First-principles data

cobalt monogermanide [Pm$\bar{3}$m, cubic] was studied in LDA, where its DOS within ~0.2 eV of E$_{F}$ equals 0.988 states/eV per atom, its mean Fermi velocity ⟨v$_{F}$⟩ equals 2.906 10⁵ m/s, its spin polarization ratio near the Fermi energy equals -49.25 % and its maximum local spin moment equals 0.528 μB.
Within r²SCAN, V2C [P-3m1] is found to have a DOS within ~0.2 eV of E$_{F}$ of 0.399 states/eV per atom and a mean Fermi velocity ⟨v$_{F}$⟩ of 2.172 10⁵ m/s.
Within r²SCAN, FeCoPtNi [Pmmm] is found to have a DOS within ~0.2 eV of E$_{F}$ of 0.502 states/eV per atom, a mean Fermi velocity ⟨v$_{F}$⟩ of 4.413 10⁵ m/s, a spin polarization ratio near the Fermi energy of -36.41 % and a maximum local spin moment of 3.182 μB.
Within GGA-PBE, TiGeSi [F222] (+3% uniaxial strain along [001], other dimensions held) is found to have a DOS within ~0.2 eV of E$_{F}$ of 0.408 states/eV per atom and a uniaxial stress (tension positive) of 9.388 GPa.